First-principles data

| Formula | System | Functional | Energy relative to the R3m structure [meV/atom] |
|---|---|---|---|
| 6H-SiC | P63mc symmetry prior to optimization | PET-OMat-S (machine-learned potential) | -1.06 |